Computed values

DFT-HSE06 gives interstitial W ($\mathrm{W_{i}}$) in GaN (gallium nitride) (net spin moment: 0 μB for charge +4, 1 μB for charge +3, metastable defect configuration for charge +4) (remark: such values missed their lab check) a luminescence band width at 0 K for capture of an electron by the defect with charge +4 of 0.38 eV. DD-r2SCAN predicts that a Mo substitutional on Zr (MoZr) in m-ZrO$_2$ (M$_{tot}$ = 1 μ_B at q = +1, M$_{tot}$ = 2 μ_B at q = 0) (remark: such values missed their lab check) has a luminescence band width at 0 K for capture of an electron by the defect with charge +1 of 0.60 eV. DFT-r2SCAN gives a Zn substitutional on Si (ZnSi) in alpha-quartz SiO$_2$ (M$_{tot}$ = 1 μ_B at q = -1, M$_{tot}$ = 0 μ_B at q = -2) (remark: such values missed their lab check) a luminescence band width at 0 K for capture of an electron by the defect with charge -1 of 0.55 eV and an emission FWHM at 0 K for hole capture in charge state -2 of 0.54 eV. DFT-r2SCAN gives a Zn substitutional on Si (ZnSi) in Si$_2$N$_2$O (space group #36) (M$_{tot}$ = 1 μ_B at q = -1, M$_{tot}$ = 0 μ_B at q = -2) (remark: such values missed their lab check) a luminescence band width at 0 K for capture of an electron by the defect with charge -1 of 0.53 eV and an emission FWHM at 0 K for hole capture in charge state -2 of 0.48 eV. HISS predicts that interstitial Ir ($\mathrm{Ir_{i}}$) in 4H-SiC (space group #186) (net spin moment: 1 μB for charge +2, 0 μB for charge +1, metastable defect configuration for charge +1) (remark: one charge is never the lowest (negative U); a lower electronic state was found; such values missed their lab check) has a luminescence band width at 0 K for capture of an electron by the defect with charge +2 of 0.33 eV and an emission FWHM at 0 K for hole capture in charge state +1 of 0.38 eV. DFT-r2SCAN predicts that Ir on Ga's site in CuAu-I ordered InGaAs2 (space group P-4m2) (net spin 0 μB at charge +2 and 1 μB at charge +1) (remark: one charge would lose its carrier to a band; such values missed their lab check) has a luminescence band width at 0 K for capture of an electron by the defect with charge +2 of 0.10 eV. DFT-r2SCAN predicts that a P monovacancy (VP) in InP (indium phosphide) (M$_{tot}$ = 0 μ_B at q = +3, M$_{tot}$ = 1 μ_B at q = +2) (remark: one charge is never the lowest (negative U); such values missed their lab check) has a luminescence band width at 0 K for capture of an electron by the defect with charge +3 of 0.15 eV. HISS gives the Si-vacancy pair (SiN–VN) in beta-Si$_3$N$_4$ (3-fold Si-coordinated N site (mean distance 1.74 Å) and 3-fold Si-coordinated N site (mean distance 1.74 Å), total magnetic moment 0 μB for q = -2 and 1 μB for q = -3) (remark: such values missed their lab check) an emission FWHM at 0 K for hole capture in charge state -3 of 0.55 eV. DD-r2SCAN gives a Pt substitutional on Hf (PtHf) in ordered Hf$_{0.5}$Zr$_{0.5}$O$_2$ (space group #7) (M$_{tot}$ = 1 μ_B at q = -5, M$_{tot}$ = 0 μ_B at q = -6) (remark: it has rearranged away from the named sites; one charge is never the lowest (negative U); an unsure charge correction; the host also self-traps holes; such values missed their lab check) an emission FWHM at 0 K for hole capture in charge state -6 of 0.46 eV. DFT-r2SCAN predicts that a P substitutional on Ga (PGa) in GaAs (gallium arsenide) (net spin moment: 1 μB for charge +1, 0 μB for charge 0, metastable defect configuration for charge 0) (remark: the same atoms are lower as another defect; such values missed their lab check) has an emission FWHM at 0 K for hole capture in charge state 0 of 0.11 eV. DFT-HSE06 gives a N substitutional on O (NO) in monoclinic HfO$_2$ (space group #14) (O site with 3 Hf ligands, mean bond length 2.08 Å, net spin moment 1 μB when the charge is 0 and 0 μB when it is -1, metastable geometry at charge -1) (remark: one charge is never the lowest (negative U); the host also self-traps holes; such values missed their lab check) an emission FWHM at 0 K for hole capture in charge state -1 of 0.52 eV. DFT-r2SCAN predicts that W at a substitutional site (WSi) in Si (M$_{tot}$ = 2 μ_B at q = 0, M$_{tot}$ = 1 μ_B at q = -1) (remark: one charge would lose its carrier to a band; such values missed their lab check) has an emission FWHM at 0 K for hole capture in charge state -1 of 0.09 eV. DFT-r2SCAN predicts that a Re substitutional on Ga (ReGa) in InGaZnO$_4$ (indium gallium zinc oxide) (space group #10) (cation-ordered cell, M = 0 μB at charge +4, M = 1 μB at charge +3) (remark: one charge would lose its carrier to a band; such values missed their lab check) has a luminescence band width at 0 K for capture of an electron by the defect with charge +4 of 0.44 eV. DFT-r2SCAN gives a vacancy of O in α-Al2O3 (space group R-3c) (net spin 1 μB at charge +1 and 0 μB at charge 0) (remark: such values missed their lab check) a luminescence band width at 0 K for capture of an electron by the defect with charge +1 of 0.75 eV and an emission FWHM at 0 K for hole capture in charge state 0 of 0.78 eV. HISS gives a N substitutional on Si (NSi) in zinc blende Si$_{0.5}$Ge$_{0.5}$ (ordered compound, not a random alloy, M$_{tot}$(q = 0) = 1 μB, M$_{tot}$(q = -1) = 0 μB, q = -1 in a local, not global, energy minimum) (remark: the same atoms are lower as another defect; such values missed their lab check) a luminescence band width at 0 K for capture of an electron by the defect with charge 0 of 0.07 eV and an emission FWHM at 0 K for hole capture in charge state -1 of 0.08 eV. HISS gives interstitial H in diamond-cubic Ge (space group Fd-3m) (net spin 0 μB at charge +1 and 1 μB at charge 0) (remark: one charge is never the lowest (negative U); such values missed their lab check) a luminescence band width at 0 K for capture of an electron by the defect with charge +1 of 0.06 eV and an emission FWHM at 0 K for hole capture in charge state 0 of 0.08 eV.